Calculated properties

formula & space group & system & theory & remark & θD from elastic constants [K] \\
\hline
SnFeLaSrO₆ & Pc & - & hybrid DFT (HSE06) & not the ground state & 505.2 \\
PbMg₂SrTe₄ & P2/m & - & DFT (PBEsol) & - & 211.3 \\
Sr2CdBi2 & Cmc21 & - & DFT (r2SCAN) & - & 164.5 \\
Ag₅Sc & C2/m & - & DFT (r2SCAN) & - & 233.1 \\
ZrCuN₂ & P3m1 & - & hybrid DFT (HSE06) & - & 382.6 \\
Sn₂Si₂CGe₃ & Cmm2 & - & PET-OMAD-S (machine-learned potential) & - & 322.8 \\
AuPb & P63/mmc & - & optB88-vdW & - & 120.7 \\
Lu₂O & P-3m1 & - & DFT (r2SCAN) & - & 284.1 \\
Ti2ZrTaW4Si4 & Amm2 & - & DFT (r2SCAN) & - & 443.6 \\
MgZn4S4Se & Imm2 & - & DFT (PBEsol) & - & 325.6 \\
KSbF6 & R-3 & - & HISS & - & 163.6 \\
Co₅Zr & Cmmm & - & DFT (r2SCAN) & doubtful & 415.5 \\
Si₃C₂Sn & P3m1 & - & hybrid DFT (HSE06) & - & 618.4 \\
PbMgSeTe & P2/m & - & DFT (PBEsol) & - & 220.0 \\
AgNbO3 & C2/m & - & DFT (r2SCAN) & - & 273.9 \\
HfLi₂K₂S₄ & C2/m & fixed K₂Li₂HfSe₄ cell & HISS & - & 246.2 \\
Ta₂Li₂Se₃S & P3m1 & - & DFT (PBEsol) & - & 339.9 \\
Re2SiGe & P21 & - & DFT (r2SCAN) & - & 349.4 \\
NaIrS2 & P-3m1 & - & DFT (r2SCAN) & - & 332.6 \\
LiKCsSb & P2₁/m & fixed CsRbLiSb cell & DFT (PBEsol) & - & 135.2 \\
Pd₄Fe₃Si & I4/mmm & - & PET-OMat-S (machine-learned potential) & not the ground state & 320.4 \\
AuBa₂N & Cmcm & - & MACE-MPA-0 (machine-learned potential) & - & 139.1 \\
CoAg₆ & R-3 & - & DFT (r2SCAN) & - & 230.8 \\
ZnCd₃Se₄ & R3m & - & DFT (r2SCAN) & - & 197.3 \\